First-principles data

## α-cristobalite SiO2(101) slab bearing 4.9 single silanols (≡Si-OH) per square nanometer of surface, gain peak (mostly the O-H stretch of OH bonded to Si) in the infrared difference spectrum (after less before, reacting groups only, field normal to the surface, 20 cm-1 line width) of the step O-HfCl3* + iPrOH → O-HfCl2(OiPr)* + HCl (earlier: HfCl4 binds at O-H and loses Cl as HCl), 1.6 nm² per periodic cell
r2SCAN+rVV10 results
remark: not checked against measurements; the product may have lower forms
IR intensity gain per cell, expressed as a single line of equal peak height: 3.2 km/mol